Computed values

Calculations on host-network oxygen near the interface of a-InGaZn4O7 covered by a-HfO2 (1.0 Å into the amorphous HfO2 from interface 1, total charge +1, reaction: O-H → H on another O, sought towards the channel's middle) with HISS (remark: one path at one site in one model; not checked against measurements) yield a forward reaction barrier of 0.32 eV, a reverse reaction barrier of 0.40 eV and a ΔE_rxn of -0.07 eV.